Calculated properties

K2LiAs (P63/mmc) by PET-MAD-S 1.6 (machine-learned potential) → lowest zone-centre optic mode frequency (negative when imaginary) 55.37 cm⁻¹